According to r²SCAN+D4, NbSeS [#164] has a modulus of rigidity (G) of 26 GPa and a Young's modulus of 65 GPa.
According to r²SCAN, GaLuGe2 [#123] has a modulus of rigidity (G) of 32 GPa and a Young's modulus of 86 GPa.
According to r²SCAN+rVV10, NbEr8Eu7Te16 [#166] has a modulus of rigidity (G) of 32 GPa and a Young's modulus of 80 GPa.
According to r²SCAN+rVV10, CuHfSiAs [#129] has a modulus of rigidity (G) of 84 GPa and a Young's modulus of 209 GPa.
According to r²SCAN, Al2MgLa3 [#164] has a modulus of rigidity (G) of 28 GPa and a Young's modulus of 69 GPa.
According to r²SCAN, RuZr6Sb2 [#189] has a modulus of rigidity (G) of 61 GPa and a Young's modulus of 156 GPa.
At the r²SCAN level, Al3FeSc4 [#123] shows a modulus of rigidity (G) of 34 GPa and a Young's modulus of 89 GPa.
According to r²SCAN+rVV10, Cd4Ag7NaSi4Te8Se8 [#1] has a modulus of rigidity (G) of 13 GPa and a Young's modulus of 35 GPa.
According to r²SCAN, Gd4O4(BO3)Cl [P21/c] has a modulus of rigidity (G) of 47 GPa and a Young's modulus of 123 GPa.
According to r²SCAN, WCuBa2O6 [#139] has a modulus of rigidity (G) of 64 GPa and a Young's modulus of 165 GPa.
According to r²SCAN, Au3Pd2Ba [#191] has a modulus of rigidity (G) of 40 GPa and a Young's modulus of 106 GPa.
At the r²SCAN level, Al7Cu [#225] shows a modulus of rigidity (G) of 55 GPa and a Young's modulus of 140 GPa.
At the r²SCAN level, rock-salt LaS [Fm-3m] shows a modulus of rigidity (G) of 42 GPa and a Young's modulus of 107 GPa.
According to GGA-PBEsol, BeTa [#63] has a modulus of rigidity (G) of 98 GPa and a Young's modulus of 252 GPa.
According to r²SCAN, Cu15AuP16N32 [I-4] has a modulus of rigidity (G) of 104 GPa and a Young's modulus of 268 GPa.
According to r²SCAN, sulvanite-type TaCu3S4 has a modulus of rigidity (G) of 27 GPa and a Young's modulus of 67 GPa.